First-principles data

We ran RPBE//r²SCAN+rVV10 on the etch step (*Si)2SiBr2 + Br(g) → (*Si)SiBr3 + *Si• (Br• breaking the Si-Si back bond; once the site has reacted with 1 HBr) on Si(111), with one H on each top Si atom (1.15 nm² cell) (remark: r2SCAN+rVV10 missed its lab check on barriers; its electronic state is in doubt; semilocal DFT tends to lower or remove radicals' barriers; the path was followed in a higher electronic state; the saddle covers only a later part of the step) and found that its activation barrier (from the start of the path) is -0.01 eV and its overall barrier (largest rise from any state to a later one) is 0.00 eV.

When the reaction GeH4 → GeH3* + H* (with the H going to the surface's O, opening one of the surface's Si-O bonds) on amorphous SiO2 after drying, with exposed, strained Si and a free OH coverage of 1.4 per nm² (1.45 nm² of surface per supercell) is calculated with r²SCAN+rVV10 (remark: this method missed its lab check on barriers; one patch of a glass that a learned potential made; the slab has a lower form), the activation barrier (from the adsorbed state) is 1.28 eV and the transition-state energy (relative to the separated reactants) is 0.97 eV.

When the reaction C2H4(g) → C2H4* (addition to dangling bonds; one C atom bonds to each site) at the two atoms of one dimer (bare Ge and bare Ge) on Si(001)-(2×1) with all other surface sites capped by H (slab model with a 2.36 nm² lateral cell) is calculated with r²SCAN+rVV10 (remark: this method missed its lab check on barriers), the activation barrier (from the adsorbed state) is 0.29 eV, the transition-state energy (relative to the separated reactants) is -0.41 eV and the reverse barrier is 1.19 eV.